Computed values

- tetragonal Ni3Ge in I4/mmm, No. 139: DFT-r2SCAN volume-normalised absorption cross-section of a small spherical particle in water over 400–700 nm 23 μm²/μm³, volume-normalised absorption cross-section of a small spherical particle in water over 700–1350 nm 4.4 μm²/μm³